Simulation summary

According to PBEsol, SrBa₂O₃ (P3̄m1) has a calculated smallest direct gap of 2.226 eV.

At the mBEEF level, Hf3Ta2NbC6 (P-3m1) shows a density of states within about 0.4 eV of the Fermi energy of 0.269 states/eV per atom.

According to MACE-MPA-0 (machine-learned potential), NiPd₄ (Immm) (remark: without LO-TO splitting) has a highest Γ-point phonon frequency of 193 cm⁻¹.

According to r2SCAN, Ac₂Cs₂SeS₃ (Pm) (under uniaxial strain of +1.6% in the [100] direction, other dimensions fixed) has a mean nearest-neighbour (NN) spacing of 3.191 Å, a shortest Ac–X distance (X in the first shell) of 3.021 Å and a distance from Ac to its farthest first-shell neighbor of 3.161 Å.